Calculated properties

According to r²SCAN+rVV10, a Si atom (in Cl3Si; bonded to 3 Cl, and to Ge of the surface) of reacted SiCl4 (split into Cl3Si (on Ge) and Cl (on Si)) on bare Si$_{0.5}$Ge$_{0.5}$(100) slab with surface dimers buckled in a p(2 × 2) pattern (adsorbed at an areal density of 0.82/nm²) (remark: one random arrangement of the alloy; other products may be lower) has a shortest Si-Cl bond distance of 2.04 angstrom, a Si-Cl bond length (max) of 2.06 angstrom, a Si–Ge(surf) bond length of 2.35 angstrom and a height z (z = 0 at the top heavy atom of the adsorbate-free surface) of 1.7 angstrom.